Calculated properties

compound & space group & theory & superconducting temperature by anisotropic Eliashberg theory in r2SCAN [K] & experiment \\
\hline
Ag$_3$Hg & P6$_3$/mmc & anisotropic Eliashberg theory in r²SCAN & 0.0 & - \\
Hf$_4$GaC$_3$ & P6$_3$/mmc & anisotropic Eliashberg theory in r²SCAN & 0.4 & - \\
Ba$_3$GaGe$_3$ & Imm2 & anisotropic Eliashberg theory in r²SCAN & 2.3 & - \\
HfW$_7$ & P4/mmm & anisotropic Eliashberg theory in r²SCAN & 0.0 & - \\
NbSn$_2$ & P6$_2$22 & anisotropic Eliashberg theory in r²SCAN & 4.8 & NbSn2 (Fddd): superconducting temperature 2.6 K \\
Zr$_2$TaC$_3$ & C2/m & anisotropic Eliashberg theory in r²SCAN & 1.9 & - \\
Hf$_2$SiAs$_3$ & P$\bar{4}$m2 & anisotropic Eliashberg theory in r²SCAN & 0.8 & - \\
L21 Cu$_2$ZrAl & - & anisotropic Eliashberg theory in r²SCAN & 0.1 & - \\
HfZr4N & C2/c & anisotropic Eliashberg theory in r²SCAN & 0.2 & - \\
InZr$_3$N$_2$ & P6$_3$/mmc & anisotropic Eliashberg theory in r²SCAN & 7.3 & - \\
CaY$_2$Pd$_3$Al$_3$ & Amm2 & anisotropic Eliashberg theory in r²SCAN & 0.7 & - \\
C40 tantalum digermanide & - & anisotropic Eliashberg theory in r²SCAN & 3.0 & superconducting temperature 1.93 K (C40, bulk specimen) \\